Simulation summary

* SiC (R-3m, rhombohedral), (11-20) slab, 10.8 Å film: non-SCC DFTB (tight binding) surface energy 2.34 J/m2; vs measured: SiC (hexagonal, P63mc): mean surface energy = 3 J/m²
* Zn2SSe (Cm, monoclinic), (0 1 0) slab, 5.8 Å film: GGA-PBE (remark: doubtful: it includes the strain energy of another functional's geometry) surface energy 0.49 J/m2
* TiGeSi (Fdd2), (100) surface, 6.1 Å film: PET-OMat-S (machine-learned potential) surface energy 1.70 J/m2
* In2AsSb (P3m1, trigonal), (11-20) slab, 8.9 Å film: PET-OMat-S+D3(BJ) (machine-learned potential) surface energy 0.50 J/m2